crystal & case & method & remark & residual outward E$_{trans}$ of escaped Zn(OH) (est., E$_{recoil}$ = 12.24 eV) [eV] & residual outward E$_{trans}$ of escaped Zn(OH) (est., E$_{recoil}$ = 12.77 eV) [eV] & residual outward E$_{trans}$ of escaped Zn(OH) (est., E$_{recoil}$ = 13.9 eV) [eV] \\
\hline
hydroxylated wurtzite ZnO(0001), with 5.6 bridging OH per nm² & recoil ejection of Zn from the surface, kick along the outward normal to the Zn atom, which has 4 Zn-O bonds to the surface and lies 2.37 Å below the highest atom, 1.08 nm² cell at 0 K & r²SCAN molecular dynamics & not checked against measurements & 1.94 & 2.63 & 3.83 \\